Computed values

1. TaNb in P4/mmm: AM05 lowest Γ-point phonon frequency excluding acoustic modes (imaginary reported as negative) 120.4 cm⁻¹
2. GaInAs2 in P3m1: HSE06 theoretical direct band gap 0.161 eV [observed: Ga0.5In0.5As (alloy, F-43m): band gap = 0.72 eV (polycrystal, 300 K, direct, n = 5e16 to 2.5e18 cm-3, photoconductivity)]
3. NaBiO2 in C2/c: PBE (remark: without LO-TO splitting) ω_max(Γ) 456 cm⁻¹
4. TaLuO4 in P-4m2: r2SCAN (remark: doubtful: it includes the strain energy of another functional's geometry) formation enthalpy -3.4 eV per atom